Computed values

Formula; Space group; Functional; net spin moment [Bohr magnetons per atom]
hexagonal InLaRh; P-62m, no. 189; DFT (PBEsol); 0.00
hexagonal BeHfNi; P-6m2, no. 187; DFT (LDA); 0.00
orthorhombic AuPbTl; Fmmm, no. 69; DFT (r2SCAN); 0.00
tetragonal P₂SrTc₂; I4/mmm, no. 139; DFT (PBEsol); 0.00